DFT results

- zircon-type HfSiO4, +1% axial strain in the [001] direction: DD-PBE0 calculated band gap 7.99 eV [measured: unstrained HfSiO4 (amorphous): band gap = 6.0 eV]
- tetragonal I in I4/mmm, No. 139: HSE calculated band gap 0.00 eV [measured: I (Cmce): band gap = 1.3 eV]
- orthorhombic C2H3P in Cmc2_1, No. 36: vdW-DF-C09 calculated band gap 2.75 eV
- Ba2CuFeO3S in P4/nmm: r²SCAN calculated band gap 0.00 eV
- WPdNi6 in P4/mmm: HSEsol calculated band gap 0.00 eV
- Na2ZnSiSe4 in I-4: HSE calculated band gap 3.33 eV
- orthorhombic ordered Hf1.5Ti0.5N in Amm2, No. 38: HSEsol calculated band gap 0.00 eV
- rhombohedral TaMo2C2 in R-3m, No. 166: optB88-vdW calculated band gap 0.00 eV
- monoclinic KTlO in C2/m, No. 12: mBJ calculated band gap 2.14 eV
- cubic Co2AgS4 in Fd-3m, No. 227, at p = 2.5 GPa: r²SCAN calculated band gap 0.00 eV
- YGa3 in Pm-3m, on the lattice of YPt3: LDA calculated band gap 0.00 eV
- tetragonal Sr3ScPt4 in P4/mmm, No. 123: PBEsol+SOC calculated band gap 0.00 eV
- Bi2CN2O2 in P-3m1, +2.4% biaxial strain in the (10-10) plane: HSE calculated band gap 2.85 eV
- trigonal YScCu2O4 in P-3m1, No. 164: HSE calculated band gap 3.94 eV
- LaMnPdSb2 in P4/nmm: GGA-PBEsol calculated band gap 0.00 eV
- monoclinic CdZn4Se3Te2 in Cm, No. 8: B3PW91 calculated band gap 1.89 eV
- monoclinic Cu2MnSiS3Se in Cm, No. 8: PBEsol+SOC calculated band gap 0.51 eV
- monoclinic C2N4O4Te3 in C2/c, No. 15, -2.4% axial strain in the [010] direction: LDA calculated band gap 0.68 eV
- Cs2NaMnH6 in P-3m1, -1.5% biaxial strain in the (0001) plane: PBEsol+DMFT calculated band gap 0.82 eV
- rhombohedral In4Al3As4Sb3 in R3m, No. 160: HSE calculated band gap 0.21 eV
- orthorhombic F in Cmce, No. 64: B3LYP calculated band gap 6.60 eV
- corundum-type Mg4Ta2O9: HSEsol calculated band gap 5.83 eV
- monoclinic Y2Zn2Cu in C2/m, No. 12, keeping the La2Zn2Cu lattice: HISS calculated band gap 0.00 eV
- SrGeP2O8 in C2/m: DD-r2SCANH calculated band gap 8.55 eV